Calculated properties

Compound & System & Functional & Remark & Initial-state O 1s core-level binding energy shift relative to the O average in the defect-free film [eV] & ΔE$_{B}$(O 1s, initial state) with respect to the same site in the defect-free cell [eV] \\
\hline
InGaZnO$_{4}$ quenched into the amorphous state at 3 K ps⁻¹ & O atom (bonded to 1 Ga and 3 Zn; 3.37 Å from the defect) at an O vacancy (charge 0; the missing O was bonded to 1 In, 1 Ga and 2 Zn; nearest metals Ga at 1.7 Å, Zn at 1.7 Å, In at 2.6 Å, Zn at 2.8 Å and Ga at 3.7 Å) & DFT-r2SCAN & not checked against measurements; a learned potential made the glass; with the core hole its sign may differ & 0.09 & 0.08 \\